{"compound": "NiGaO3", "space_group": "R-3", "system": "(100) surface, 8.2 Å film", "method": "DFT (r2SCAN)", "ionization potential [eV]": 7.2}
{"compound": "Ba2NiF6", "system": "film with its surfaces parallel to the (0001) planes, film thickness ~9 Å, plane indexed on the ordered lattice, Pb replacing the outermost Ba atoms", "method": "TASK", "ionization potential [eV]": 5.5}
{"compound": "SnGeO3", "space_group": "P21/c, #14", "system": "ultrathin sheet, 1 ML", "method": "hybrid DFT (HSE06)", "ionization potential [eV]": 6.5}
{"compound": "Hf3TiS4Se4", "system": "sheet", "method": "HISS", "ionization potential [eV]": 6.6}
{"compound": "NaVF4 (001) surface", "space_group": "P21/c, #14", "system": "film thickness 3.7 Å", "method": "DFT (PBEsol)", "ionization potential [eV]": 3.7}
{"compound": "Sc2Te3", "space_group": "R-3", "system": "(11-20) surface, 10.6 Å film", "method": "vdW-DF-cx", "ionization potential [eV]": 5.4}
{"compound": "GdTaO4", "space_group": "P2/c", "system": "(010) surface, 16.4 Å film", "method": "DFT (PBEsol)", "ionization potential [eV]": 7.4}
{"compound": "Ca2H3Br (11-20) surface", "space_group": "P-3m1, #164", "system": "film thickness 11.6 Å", "method": "DFT (LDA)", "ionization potential [eV]": 3.6}
{"compound": "alpha-magnesium sesquicarbide (100) surface", "system": "film thickness 10.5 Å", "method": "DFT (LDA)", "ionization potential [eV]": 4.7}
{"compound": "KAg2PSe4 (100) surface", "space_group": "I-42m, #121", "system": "film thickness 6.8 Å", "method": "HISS", "ionization potential [eV]": 5.6}
{"compound": "Al2PSb (110) surface", "space_group": "I-42d, #122", "system": "film thickness 6.2 Å", "method": "HSE12", "ionization potential [eV]": 5.7}
{"compound": "In2Al3P3As2 (010) surface", "space_group": "Cm, #8", "system": "film thickness 8.1 Å", "method": "DFT (r2SCAN)", "ionization potential [eV]": 5.6}
{"compound": "TlCdAsBr6", "space_group": "P312", "system": "(11-20) surface, 13.9 Å film", "method": "HISS+SOC", "ionization potential [eV]": 7.6}
{"compound": "Cd4HgS3Se2 (010) surface", "space_group": "R3m, #160", "system": "film thickness 4.2 Å", "method": "hybrid DFT (HSE06)", "ionization potential [eV]": 6.4}
{"compound": "NaPdO6I (11-20) surface", "space_group": "P312, #149", "system": "film thickness 10.3 Å", "method": "DFT (PBEsol)", "ionization potential [eV]": 6.5}
{"compound": "NbS2Br2", "space_group": "C2/m, #12", "system": "ultrathin sheet, 3L", "method": "MVS", "ionization potential [eV]": 5.9}
{"compound": "potassium hexafluorophosphate (11-20) surface", "space_group": "R-3, #148", "system": "film thickness 3.7 Å", "method": "r2SCAN+D3(BJ)-ATM", "ionization potential [eV]": 9.4}
{"compound": "Al3B2P4As", "space_group": "Cm", "system": "(010) surface, 3.6 Å film", "method": "HISS+SOC", "ionization potential [eV]": 6.3}
{"compound": "MgCd3S3Se (010) surface", "space_group": "Cm, #8", "system": "film thickness 6.2 Å", "method": "DFT (r2SCAN)", "ionization potential [eV]": 6.2}
{"compound": "Mg2BN2Br", "system": "(010) film, about 10 Å thick, with P for the outermost B", "method": "DFT (r2SCAN)", "ionization potential [eV]": 4.9}
{"compound": "BiSb3SeTe5", "system": "ultrathin sheet", "method": "DFT (PBEsol)", "remark": "doubtful", "ionization potential [eV]": 5.0}
{"compound": "gray As", "space_group": "R-3m", "system": "sheet, 2 layers", "method": "HSE06+D3(BJ)", "ionization potential [eV]": 5.4}
{"compound": "Y2ScN3 (11-20) surface", "space_group": "P-3m1, #164", "system": "film thickness 5.0 Å", "method": "r2SCAN+SOC", "ionization potential [eV]": 2.9}
{"compound": "Zn2TaN3", "space_group": "Cmc21", "system": "(100) surface, 4.9 Å film", "method": "DFT (r2SCAN)", "ionization potential [eV]": 5.6}
{"compound": "LaAuO", "space_group": "R-3m", "system": "(11-20) surface, 6.1 Å film", "method": "SCAN+rVV10", "ionization potential [eV]": 3.9}
{"compound": "Cd4HgS4Se (010) surface", "space_group": "Cm, #8", "system": "film thickness 6.2 Å", "method": "DFT (r2SCAN)", "ionization potential [eV]": 6.0}
{"compound": "Mg5STe4 (100) surface", "space_group": "I-4m2, #119", "system": "film thickness 6.7 Å", "method": "optB86b-vdW", "remark": "doubtful: the cells may differ in a second way, such as a distortion that only some of them made, so their differences needn't come from the stated change", "ionization potential [eV]": 5.6}
{"compound": "HfZrVS6", "space_group": "Cm", "system": "sheet, 1 layer", "method": "HSEsol", "ionization potential [eV]": 6.7}
{"compound": "PdTeO3", "space_group": "P21/m, #11", "system": "ultrathin sheet, 1 ML", "method": "HISS+SOC", "ionization potential [eV]": 6.3}
{"compound": "Pb4SnSSe4", "space_group": "I4/m", "system": "(100) surface, 19.1 Å film", "method": "DFT (PBEsol)", "ionization potential [eV]": 4.4}
{"compound": "Rb2AgCl7 (010) surface", "space_group": "C2/m, #12", "system": "film thickness 13.7 Å", "method": "r2SCAN+D3(BJ)-ATM", "ionization potential [eV]": 7.2}
{"compound": "MgSn4ZnO6", "system": "neutral Zn-on-Sn antisite (site 2 of 4) in a sheet, 36-atom cell", "method": "DFT (LDA)", "remark": "doubtful", "ionization potential [eV]": 5.0}